* orthorhombic ZrTaPt8 (space group Cmmm, orthorhombic): r²SCAN DOS within ~0.2 eV of EF 0.959 states/eV per atom
* tetragonal Nb3Pt5 (space group P4/mmm, tetragonal): r²SCAN DOS within ~0.2 eV of EF 0.619 states/eV per atom, shear modulus (VRH average) 105.3 GPa, E_Hill 275.8 GPa, elastic tensor component C11 417.6 GPa, elastic tensor component C12 110.0 GPa, elastic tensor component C13 181.1 GPa
* trigonal NbSnS2Se2 (space group P-3m1, trigonal), -0.5% biaxial strain in the (0001) plane: r2SCAN+D3(BJ) DOS within ~0.2 eV of EF 0.351 states/eV per atom, strain energy per atom 0.648 meV/atom, half-trace of the in-plane stress tensor (compression negative) -0.853 GPa
* cubic NbO (space group Pm-3m, cubic), +1.5% uniaxial strain along [111]: LDA (VWN) DOS within ~0.2 eV of EF 0.399 states/eV per atom
* tetragonal LaAu4Al3 (space group P4/mmm, tetragonal): HSE DOS within ~0.2 eV of EF 0.470 states/eV per atom
* tetragonal SrPdCuAsSb (space group P4/nmm, tetragonal): HSE (remark: doubtful) DOS within ~0.2 eV of EF 0.324 states/eV per atom
* Mg3Au2Zn (space group Cmmm), -1% uniaxial strain along [010]: r²SCAN (remark: doubtful: the k-mesh, or the interpolation on it, may be too coarse) DOS within ~0.2 eV of EF 0.246 states/eV per atom
* tetragonal Ti3Fe4Ga (space group P4/mmm, tetragonal), +4.5% biaxial strain in the (001) plane, other dimensions held: AM05 (remark: doubtful) DOS within ~0.2 eV of EF 0.886 states/eV per atom
* tetragonal BaNiPdP4 (space group I-4m2, tetragonal), -1.5% uniaxial strain along [100], other dimensions held: HSEsol DOS within ~0.2 eV of EF 0.230 states/eV per atom, strain energy per atom 2.157 meV/atom, uniaxial tensile stress (negative in compression) -2.367 GPa
* tetragonal V8Ta (space group I4/mmm, tetragonal): WC DOS within ~0.2 eV of EF 1.620 states/eV per atom
* La3Rh2InGa2 (space group Amm2): GGA-PBEsol DOS within ~0.2 eV of EF 0.820 states/eV per atom
* TiCu6Al (space group Pmm2): r2SCAN-L DOS within ~0.2 eV of EF 0.463 states/eV per atom
* monoclinic LiS8 (space group Cm, monoclinic), at 3 GPa: WC DOS within ~0.2 eV of EF 0.195 states/eV per atom
* tetragonal AgSO4 (space group I-4, tetragonal): GGA-PBEsol (remark: doubtful: a missing or small moment may come from starting with too little spin, or none) DOS within ~0.2 eV of EF 0.619 states/eV per atom
* Zr4N5 (space group C2/m): HSE DOS within ~0.2 eV of EF 0.173 states/eV per atom
* hexagonal LaPdAs (space group P-6m2, hexagonal): r²SCAN DOS within ~0.2 eV of EF 0.279 states/eV per atom, Fermi velocity averaged over the Fermi surface 3.211 10⁵ m/s, shear modulus (VRH average) 41.82 GPa, E_Hill 110.0 GPa, elastic tensor component C11 185.3 GPa, elastic tensor component C12 102.9 GPa